Calculated properties

formula & symmetry & theory & result \\
\hline
monoclinic MgVSi$_2$O$_6$ & C2/c & r2SCAN+U & maximum on-site magnetic moment 2.22 μ_B; J$_s$ 0.00 T; energy advantage of parallel spin alignment over the best alternative arrangement -70 meV per magnetic atom \\
HoGa3 & P63/mmc & r2SCAN & G 54 GPa; Young modulus 132 GPa \\